Simulation summary

formula, space group, method, calculated energy band gap [eV]
Br6Cs2Po, "Fm-3m, #225", r²SCAN+rVV10, 2.7
AsCsO6Te, "P312, #149", HSE06, 4.8
KBiZrS4, Pmma, r²SCAN+rVV10, 1.5
BaO4Sr, "I-42d, #122", HSE06, 4.8
Sr2TiGeO6, Fm-3m, GW (G0W0 from r²SCAN), 4.8
BNaO4Si, "I-4, #82", HSE06, 7.8
AlKO8S2, "P-3m1, #164", HSE06, 7.8
Ca5CdCu2, "I4/mcm, #140", r2SCAN, 0.0